According to r2SCAN, SnGe4Si7 (space group P3m1) has a unit-cell parameter a of 3.956 Å, a lattice parameter c of 19.48 Å, a density ρ of 3.809 g/cc and a nearest-neighbor distance averaged over all atoms of 2.402 Å.
At the HSE12 level, orthorhombic Ca2Sr2NaB3N6 (space group Fmmm) shows an average electron effective mass of 0.38 m_0.
At the MS2 level, monoclinic Tl3RbCs2I6 (space group C2/m) (remark: doubtful: it includes the strain energy of another functional's geometry) shows a formation energy per atom of -1.2 eV per atom.
According to SevenNet-l3i5 (machine-learned potential), Ir7Ge (space group Fm-3m) has an atomic volume of 15 Å³ per atom.
According to TASK, orthorhombic Ni2PdFe2Mn (space group Pmmm) (remark: not the ground state) has a total magnetic moment per atom of 1.9 μB/atom.
According to PET-OMAD-S (machine-learned potential), tetragonal SnIn4Sc5 (space group P4/mmm) has a second-order elastic constant C44 of 50.72 GPa, a Hill-averaged Poisson ratio of 0.275, an isotropic aggregate VP of 4.381 km/s, a vt (polycrystal) of 2.441 km/s and a Debye temperature derived from elastic moduli of 290.6 K.
At the PET-OMat-S (machine-learned potential) level, cubic Ni3SnS4 (space group P-43m) shows an isotropic shear modulus μ (Hill approximation) of 17.55 GPa, a polycrystalline Young's modulus (Hill) of 46.13 GPa, a second-order elastic constant C11 of 71.27 GPa, a second-order elastic constant C12 of 26.58 GPa, a second-order elastic constant C44 of 14.92 GPa and a Hill-averaged Poisson ratio of 0.315.
At the r2SCAN0 level, orthorhombic Ga4BPAs4 (space group Imm2) shows a computed direct band gap of 1.791 eV.
At the WC level, a 2D slab of As2Se3 (+2.4% in-plane biaxial strain) shows a computed direct band gap of 0.715 eV.
At the BEEF-vdW level, tetragonal Co3FeTi4 (space group I4/mmm) (I4/mmm atomic arrangement with 50% mixed pairs) (remark: doubtful: it includes the strain energy of another functional's geometry) shows a formation energy per atom of -0.4 eV per atom.
At the PBEsol level, cubic YLiCs2I6 (space group Fm-3m) (+1% strain applied along the [110] axis) shows a computed electronic band gap of 2.9 eV.
According to r2SCAN, orthorhombic NiPd6Co2 (space group Fmmm) (+1.5% biaxial strain parallel to (001)) has a distance from palladium to the furthest atom in its first coordination sphere of 2.869 Å and an εzz (z normal to the (001) plane) of -1.895 %.